DFT results

Calculations on BHF(ads) → BH(ads) + F(ads) on the Mo(111) surface with RPBE//rev-vdW-DF2 (remark: not checked against measurements) yield a reaction energy E_rxn, non-interacting separate adsorbates of -0.51 eV. Calculations on a Ga atom (neighbours O at 1.83, 1.83, 1.83 and 1.89 Å; nearest metal Zn at 2.82 Å; 3.97 Å from the defect) at interstitial H (charge +1; as a hydroxyl; nearest metals Zn at 2.2 Å, Zn at 2.4 Å, Ga at 2.4 Å, Zn at 2.5 Å and Zn at 2.5 Å) in amorphous multicomponent oxide with In, Ga and Zn cations in a mole ratio of 1:3:2 with LAK ΔSCF on r2SCAN geometries (remark: not checked against measurements; a learned potential made the glass; without the cell's charged background, about 0.2 eV higher per unit of positive charge) yield a core-electron binding energy shift ΔCEBE of Ga 2p from the Ga mean in the defect-free film of 0.11 eV. With optB88-vdW//rev-vdW-DF2, we obtain for H(ads) on Rh(111) predosed with H to 12.7 atoms per nm² (1.57 nm² cell) (remark: the same calculation in rev-vdW-DF2 missed its lab check on clean surfaces) a formation energy w.r.t. H2 gas of -0.40 eV. With HSE06 on r2SCAN+rVV10 geometries, we obtain for rs-GaN with 4.17 cation% Ca and 4.17 cation% Si (stress-free, one quasi-random Ga44Ca2Si2N48 cell) (remark: the same calculation in r2SCAN+rVV10 missed its lab check) an E − E_wz of 883.6 meV per formula unit.